Calculated properties

PBEsol gives TaGaSr2O6 in I4/m (-3% uniaxial strain parallel to [001]) a total energy per atom referenced to zero strain of 8.270 meV atom⁻¹ and a σ (uniaxial, tension positive) of -7.420 GPa.